According to r2SCAN, V2TaC2 (#166) has an average DOS within approximately ±0.2 eV of the Fermi level of 0.499 states/eV per atom.
According to r2SCAN, Co2TiTa3 (#42) has a volume per atom of 15.1 A^3/atom.
At the LDA level, LaSc2Zn (P4mm) shows an average DOS within approximately ±0.2 eV of the Fermi level of 1.400 states/eV per atom and a mean magnitude of the group velocity on the Fermi surface of 2.093 10⁵ m/s.
According to RPA@r2SCAN, Al2SrC2 (#164) has an E_form of -0.29 eV/atom.